Calculated properties

IrNaP2O7 [No. 163], at: M by r²SCAN, harmonic => lowest optical phonon frequency ω_opt(Γ) in r2SCAN (< 0 if imaginary) -62 cm^-1, highest zone-centre mode frequency from r²SCAN, neglecting LO–TO splitting 1167 cm^-1, lowest cell-doubling phonon frequency (r2SCAN, negative if imaginary) -69 cm^-1, wavenumber of the largest imaginary mode at the r²SCAN level (written as negative, 0 if absent) -69 cm^-1, phonon cutoff frequency from r2SCAN 1216 cm^-1, r2SCAN minimum phonon frequency at M (imaginary modes shown as negative) -69 cm^-1
CoNiSb2 [P-3m1], element: Sb by r²SCAN, harmonic => lowest optical phonon frequency ω_opt(Γ) in r2SCAN (< 0 if imaginary) 144 cm^-1, highest zone-centre mode frequency from r²SCAN, neglecting LO–TO splitting 276 cm^-1, lowest cell-doubling phonon frequency (r2SCAN, negative if imaginary) 80 cm^-1, wavenumber of the largest imaginary mode at the r²SCAN level (written as negative, 0 if absent) 0 cm^-1, phonon cutoff frequency from r2SCAN 277 cm^-1, r²SCAN mean phonon frequency 161 cm^-1
TiSCl [No. 59] by r²SCAN+rVV10, harmonic => lowest optical phonon frequency ω_opt(Γ) in r2SCAN (< 0 if imaginary) 116 cm^-1, highest zone-centre mode frequency from r²SCAN, neglecting LO–TO splitting 377 cm^-1, lowest cell-doubling phonon frequency (r2SCAN, negative if imaginary) -47 cm^-1, r2SCAN+vdW most imaginary phonon frequency (negative, or 0 if there are no imaginary modes) -47 cm^-1, phonon cutoff frequency from r2SCAN 389 cm^-1
AuNaS [No. 63], element: Na by r²SCAN+rVV10, harmonic => lowest optical phonon frequency ω_opt(Γ) in r2SCAN (< 0 if imaginary) 42 cm^-1, highest zone-centre mode frequency from r²SCAN, neglecting LO–TO splitting 347 cm^-1, lowest cell-doubling phonon frequency (r2SCAN, negative if imaginary) 24 cm^-1, wavenumber of the largest imaginary mode at the r²SCAN level (written as negative, 0 if absent) 0 cm^-1, phonon cutoff frequency from r2SCAN 358 cm^-1, r²SCAN mean phonon frequency 154 cm^-1
LaB3O6 [No. 15] by r²SCAN+rVV10, harmonic => lowest optical phonon frequency ω_opt(Γ) in r2SCAN (< 0 if imaginary) 109 cm^-1, highest zone-centre mode frequency from r²SCAN, neglecting LO–TO splitting 1424 cm^-1, lowest cell-doubling phonon frequency (r2SCAN, negative if imaginary) 58 cm^-1, wavenumber of the largest imaginary mode at the r²SCAN level (written as negative, 0 if absent) 0 cm^-1, phonon cutoff frequency from r2SCAN 1559 cm^-1, r²SCAN mean phonon frequency 597 cm^-1
Li6HgBi [R-3m] by r²SCAN+rVV10, harmonic => lowest optical phonon frequency ω_opt(Γ) in r2SCAN (< 0 if imaginary) 49 cm^-1, highest zone-centre mode frequency from r²SCAN, neglecting LO–TO splitting 364 cm^-1, lowest cell-doubling phonon frequency (r2SCAN, negative if imaginary) 34 cm^-1, wavenumber of the largest imaginary mode at the r²SCAN level (written as negative, 0 if absent) 0 cm^-1, phonon cutoff frequency from r2SCAN 394 cm^-1, r²SCAN mean phonon frequency 221 cm^-1
cubic CsSnBr3 [Pm-3m], element: Cs by r²SCAN+rVV10, harmonic => lowest optical phonon frequency ω_opt(Γ) in r2SCAN (< 0 if imaginary) 28 cm^-1, highest zone-centre mode frequency from r²SCAN, neglecting LO–TO splitting 58 cm^-1, lowest cell-doubling phonon frequency (r2SCAN, negative if imaginary) -23 cm^-1, wavenumber of the largest imaginary mode at the r²SCAN level (written as negative, 0 if absent) -23 cm^-1, phonon cutoff frequency from r2SCAN 175 cm^-1, r2SCAN octahedral tilt mode frequency (negative if imaginary) -23 cm^-1
purple plague (AuAl2) [Fm-3m], element: Al by r²SCAN, harmonic => lowest optical phonon frequency ω_opt(Γ) in r2SCAN (< 0 if imaginary) 231 cm^-1, highest zone-centre mode frequency from r²SCAN, neglecting LO–TO splitting 260 cm^-1, lowest cell-doubling phonon frequency (r2SCAN, negative if imaginary) 64 cm^-1, wavenumber of the largest imaginary mode at the r²SCAN level (written as negative, 0 if absent) 0 cm^-1, phonon cutoff frequency from r2SCAN 326 cm^-1, r²SCAN mean phonon frequency 204 cm^-1
Pd3CaH [No. 221] by r²SCAN, harmonic => lowest optical phonon frequency ω_opt(Γ) in r2SCAN (< 0 if imaginary) -254 cm^-1, highest zone-centre mode frequency from r²SCAN, neglecting LO–TO splitting 221 cm^-1, lowest cell-doubling phonon frequency (r2SCAN, negative if imaginary) -254 cm^-1, phonon cutoff frequency from r2SCAN 240 cm^-1
Ni3Sn-type La3Al [P63/mmc], at: M by r²SCAN, harmonic => lowest optical phonon frequency ω_opt(Γ) in r2SCAN (< 0 if imaginary) 32 cm^-1, highest zone-centre mode frequency from r²SCAN, neglecting LO–TO splitting 239 cm^-1, lowest cell-doubling phonon frequency (r2SCAN, negative if imaginary) -30 cm^-1, wavenumber of the largest imaginary mode at the r²SCAN level (written as negative, 0 if absent) -30 cm^-1, phonon cutoff frequency from r2SCAN 240 cm^-1, r2SCAN minimum phonon frequency at M (imaginary modes shown as negative) -30 cm^-1
MgK2Rb2P2 [No. 166], element: K by r²SCAN+rVV10, harmonic => lowest optical phonon frequency ω_opt(Γ) in r2SCAN (< 0 if imaginary) 41 cm^-1, highest zone-centre mode frequency from r²SCAN, neglecting LO–TO splitting 479 cm^-1, lowest cell-doubling phonon frequency (r2SCAN, negative if imaginary) 22 cm^-1, wavenumber of the largest imaginary mode at the r²SCAN level (written as negative, 0 if absent) 0 cm^-1, phonon cutoff frequency from r2SCAN 495 cm^-1, r²SCAN mean phonon frequency 128 cm^-1
RuSb2Te [No. 14], element: Sb by r²SCAN, harmonic => lowest optical phonon frequency ω_opt(Γ) in r2SCAN (< 0 if imaginary) 58 cm^-1, highest zone-centre mode frequency from r²SCAN, neglecting LO–TO splitting 248 cm^-1, lowest cell-doubling phonon frequency (r2SCAN, negative if imaginary) 44 cm^-1, wavenumber of the largest imaginary mode at the r²SCAN level (written as negative, 0 if absent) 0 cm^-1, phonon cutoff frequency from r2SCAN 258 cm^-1, r²SCAN mean phonon frequency 154 cm^-1
CaRa2Cl6 [No. 189] by r²SCAN+rVV10, harmonic => lowest optical phonon frequency ω_opt(Γ) in r2SCAN (< 0 if imaginary) 56 cm^-1, highest zone-centre mode frequency from r²SCAN, neglecting LO–TO splitting 236 cm^-1, lowest cell-doubling phonon frequency (r2SCAN, negative if imaginary) 16 cm^-1, wavenumber of the largest imaginary mode at the r²SCAN level (written as negative, 0 if absent) 0 cm^-1, phonon cutoff frequency from r2SCAN 239 cm^-1, r²SCAN mean phonon frequency 129 cm^-1
RuVAs [No. 216] by r²SCAN, harmonic => lowest optical phonon frequency ω_opt(Γ) in r2SCAN (< 0 if imaginary) 217 cm^-1, highest zone-centre mode frequency from r²SCAN, neglecting LO–TO splitting 259 cm^-1, lowest cell-doubling phonon frequency (r2SCAN, negative if imaginary) 113 cm^-1, wavenumber of the largest imaginary mode at the r²SCAN level (written as negative, 0 if absent) 0 cm^-1, phonon cutoff frequency from r2SCAN 337 cm^-1, r²SCAN mean phonon frequency 214 cm^-1
HgBi2Pb2Te5 [No. 164] by r²SCAN+rVV10, harmonic => lowest optical phonon frequency ω_opt(Γ) in r2SCAN (< 0 if imaginary) 23 cm^-1, highest zone-centre mode frequency from r²SCAN, neglecting LO–TO splitting 138 cm^-1, lowest cell-doubling phonon frequency (r2SCAN, negative if imaginary) 9 cm^-1, wavenumber of the largest imaginary mode at the r²SCAN level (written as negative, 0 if absent) 0 cm^-1, phonon cutoff frequency from r2SCAN 140 cm^-1, r²SCAN mean phonon frequency 71 cm^-1
CdMgCaBr6 [No. 149] by r²SCAN+rVV10, harmonic => lowest optical phonon frequency ω_opt(Γ) in r2SCAN (< 0 if imaginary) 41 cm^-1, highest zone-centre mode frequency from r²SCAN, neglecting LO–TO splitting 246 cm^-1, lowest cell-doubling phonon frequency (r2SCAN, negative if imaginary) 19 cm^-1, wavenumber of the largest imaginary mode at the r²SCAN level (written as negative, 0 if absent) 0 cm^-1, phonon cutoff frequency from r2SCAN 272 cm^-1, r²SCAN mean phonon frequency 125 cm^-1
AgY2NaSe4 [No. 10], element: Ag by r²SCAN+rVV10, harmonic => lowest optical phonon frequency ω_opt(Γ) in r2SCAN (< 0 if imaginary) 32 cm^-1, highest zone-centre mode frequency from r²SCAN, neglecting LO–TO splitting 221 cm^-1, lowest cell-doubling phonon frequency (r2SCAN, negative if imaginary) 15 cm^-1, wavenumber of the largest imaginary mode at the r²SCAN level (written as negative, 0 if absent) 0 cm^-1, phonon cutoff frequency from r2SCAN 237 cm^-1, r²SCAN mean phonon frequency 127 cm^-1
Sn2AlLiAs4 [No. 82] by r²SCAN+rVV10, harmonic => lowest optical phonon frequency ω_opt(Γ) in r2SCAN (< 0 if imaginary) 68 cm^-1, highest zone-centre mode frequency from r²SCAN, neglecting LO–TO splitting 431 cm^-1, lowest cell-doubling phonon frequency (r2SCAN, negative if imaginary) 42 cm^-1, wavenumber of the largest imaginary mode at the r²SCAN level (written as negative, 0 if absent) 0 cm^-1, phonon cutoff frequency from r2SCAN 435 cm^-1, r²SCAN mean phonon frequency 200 cm^-1
AlOs4Si3 [No. 229] by r²SCAN, harmonic => lowest optical phonon frequency ω_opt(Γ) in r2SCAN (< 0 if imaginary) -97 cm^-1, highest zone-centre mode frequency from r²SCAN, neglecting LO–TO splitting 371 cm^-1, lowest cell-doubling phonon frequency (r2SCAN, negative if imaginary) 61 cm^-1, wavenumber of the largest imaginary mode at the r²SCAN level (written as negative, 0 if absent) -97 cm^-1, phonon cutoff frequency from r2SCAN 449 cm^-1
NbInF6 [No. 148] by r²SCAN+rVV10, harmonic => lowest optical phonon frequency ω_opt(Γ) in r2SCAN (< 0 if imaginary) 23 cm^-1, highest zone-centre mode frequency from r²SCAN, neglecting LO–TO splitting 663 cm^-1, lowest cell-doubling phonon frequency (r2SCAN, negative if imaginary) 21 cm^-1, wavenumber of the largest imaginary mode at the r²SCAN level (written as negative, 0 if absent) 0 cm^-1, phonon cutoff frequency from r2SCAN 678 cm^-1, r²SCAN mean phonon frequency 250 cm^-1
Cu2OF2 [No. 15] by harmonic phonons (r²SCAN, with PBEsol's Born charges) => lowest optical phonon frequency ω_opt(Γ) in r2SCAN (< 0 if imaginary) 75 cm^-1, highest zone-centre mode frequency from r²SCAN, neglecting LO–TO splitting 660 cm^-1, lowest cell-doubling phonon frequency (r2SCAN, negative if imaginary) 52 cm^-1, wavenumber of the largest imaginary mode at the r²SCAN level (written as negative, 0 if absent) 0 cm^-1, phonon cutoff frequency from r2SCAN 664 cm^-1, r²SCAN mean phonon frequency 294 cm^-1
SrLi8Si [No. 166], element: Sr by r²SCAN, harmonic => lowest optical phonon frequency ω_opt(Γ) in r2SCAN (< 0 if imaginary) 66 cm^-1, highest zone-centre mode frequency from r²SCAN, neglecting LO–TO splitting 403 cm^-1, lowest cell-doubling phonon frequency (r2SCAN, negative if imaginary) -53 cm^-1, wavenumber of the largest imaginary mode at the r²SCAN level (written as negative, 0 if absent) -53 cm^-1, phonon cutoff frequency from r2SCAN 413 cm^-1
KNaB2O4 [C2] by r²SCAN, harmonic => lowest optical phonon frequency ω_opt(Γ) in r2SCAN (< 0 if imaginary) 57 cm^-1, highest zone-centre mode frequency from r²SCAN, neglecting LO–TO splitting 1564 cm^-1, lowest cell-doubling phonon frequency (r2SCAN, negative if imaginary) -25 cm^-1, wavenumber of the largest imaginary mode at the r²SCAN level (written as negative, 0 if absent) -25 cm^-1, phonon cutoff frequency from r2SCAN 1566 cm^-1
Ni9Zn3Na4O16 [No. 2] by r²SCAN, harmonic => lowest optical phonon frequency ω_opt(Γ) in r2SCAN (< 0 if imaginary) 108 cm^-1, highest zone-centre mode frequency from r²SCAN, neglecting LO–TO splitting 586 cm^-1, lowest cell-doubling phonon frequency (r2SCAN, negative if imaginary) 70 cm^-1, wavenumber of the largest imaginary mode at the r²SCAN level (written as negative, 0 if absent) 0 cm^-1, phonon cutoff frequency from r2SCAN 618 cm^-1, r²SCAN mean phonon frequency 330 cm^-1
BaLiSb [No. 194], element: Ba by r²SCAN+rVV10, harmonic => lowest optical phonon frequency ω_opt(Γ) in r2SCAN (< 0 if imaginary) 66 cm^-1, highest zone-centre mode frequency from r²SCAN, neglecting LO–TO splitting 332 cm^-1, lowest cell-doubling phonon frequency (r2SCAN, negative if imaginary) 36 cm^-1, wavenumber of the largest imaginary mode at the r²SCAN level (written as negative, 0 if absent) 0 cm^-1, phonon cutoff frequency from r2SCAN 348 cm^-1, r²SCAN mean phonon frequency 153 cm^-1
NbO2F [No. 156] by r²SCAN, harmonic => lowest optical phonon frequency ω_opt(Γ) in r2SCAN (< 0 if imaginary) 43 cm^-1, highest zone-centre mode frequency from r²SCAN, neglecting LO–TO splitting 881 cm^-1, lowest cell-doubling phonon frequency (r2SCAN, negative if imaginary) 5 cm^-1, wavenumber of the largest imaginary mode at the r²SCAN level (written as negative, 0 if absent) 0 cm^-1, phonon cutoff frequency from r2SCAN 986 cm^-1, r²SCAN mean phonon frequency 342 cm^-1
Ta9O21(PO4) [I-4] by r²SCAN, harmonic => lowest optical phonon frequency ω_opt(Γ) in r2SCAN (< 0 if imaginary) 16 cm^-1, highest zone-centre mode frequency from r²SCAN, neglecting LO–TO splitting 1094 cm^-1, lowest cell-doubling phonon frequency (r2SCAN, negative if imaginary) 14 cm^-1, wavenumber of the largest imaginary mode at the r²SCAN level (written as negative, 0 if absent) 0 cm^-1, phonon cutoff frequency from r2SCAN 1121 cm^-1, r²SCAN mean phonon frequency 395 cm^-1
BaPtBi [P-6m2] by r²SCAN+rVV10, harmonic => lowest optical phonon frequency ω_opt(Γ) in r2SCAN (< 0 if imaginary) 55 cm^-1, highest zone-centre mode frequency from r²SCAN, neglecting LO–TO splitting 143 cm^-1, lowest cell-doubling phonon frequency (r2SCAN, negative if imaginary) 26 cm^-1, wavenumber of the largest imaginary mode at the r²SCAN level (written as negative, 0 if absent) 0 cm^-1, phonon cutoff frequency from r2SCAN 148 cm^-1, r²SCAN mean phonon frequency 79 cm^-1
Nb3Te4 [No. 176], element: Te by r²SCAN+rVV10, harmonic => lowest optical phonon frequency ω_opt(Γ) in r2SCAN (< 0 if imaginary) 53 cm^-1, highest zone-centre mode frequency from r²SCAN, neglecting LO–TO splitting 245 cm^-1, lowest cell-doubling phonon frequency (r2SCAN, negative if imaginary) 26 cm^-1, wavenumber of the largest imaginary mode at the r²SCAN level (written as negative, 0 if absent) 0 cm^-1, phonon cutoff frequency from r2SCAN 246 cm^-1, r²SCAN mean phonon frequency 145 cm^-1
ZrCl4 [No. 65] by r²SCAN+D4, harmonic => lowest optical phonon frequency ω_opt(Γ) in r2SCAN (< 0 if imaginary) 19 cm^-1, highest zone-centre mode frequency from r²SCAN, neglecting LO–TO splitting 374 cm^-1, lowest cell-doubling phonon frequency (r2SCAN, negative if imaginary) -24 cm^-1, wavenumber of the largest imaginary mode at the r²SCAN level (written as negative, 0 if absent) -24 cm^-1, phonon cutoff frequency from r2SCAN 432 cm^-1
Cd4KP3 [No. 166] by r²SCAN, harmonic => lowest optical phonon frequency ω_opt(Γ) in r2SCAN (< 0 if imaginary) 42 cm^-1, highest zone-centre mode frequency from r²SCAN, neglecting LO–TO splitting 270 cm^-1, lowest cell-doubling phonon frequency (r2SCAN, negative if imaginary) 2 cm^-1, wavenumber of the largest imaginary mode at the r²SCAN level (written as negative, 0 if absent) -22 cm^-1, r2SCAN phonon cutoff frequency ω_max 304 cm^-1
Cu2CaP2 [No. 139], element: Cu by r²SCAN, harmonic => lowest optical phonon frequency ω_opt(Γ) in r2SCAN (< 0 if imaginary) -65 cm^-1, highest zone-centre mode frequency from r²SCAN, neglecting LO–TO splitting 370 cm^-1, lowest cell-doubling phonon frequency (r2SCAN, negative if imaginary) 24 cm^-1, wavenumber of the largest imaginary mode at the r²SCAN level (written as negative, 0 if absent) -65 cm^-1, phonon cutoff frequency from r2SCAN 370 cm^-1